First-principles data

Formula  Space group  Case  Method  Remark  ΔE_sub [eV]
tantalum diselenide  P-6m2  Bi_Se (site 3 of 4), 1 in 24  HSE06+D3(BJ)  doubtful: it includes the strain energy of another functional's geometry  2.27